Calculated properties

monoclinic N6 Sr1 W2 Zr1 (C2/c, no. 15), (110) slab by DFT (r2SCAN) => surface energy 1.04 J/m2
LaSi2 (P6/mmm), (11-20) surface by r2SCAN+rVV10 => surface energy 0.90 J/m2